Computed values

r2SCAN gives a (0001)-oriented surface of Sr9Sn3O2 (No. 164) (Sr3Sn termination above O, Sr3Sn and O, from the bulk band edges) an IP of 3.31 eV. HSE06 gives the (001) surface of Nb2P4O15 (P21) (ending in O over 2 O, from the bulk band edges) an IP of 9.84 eV.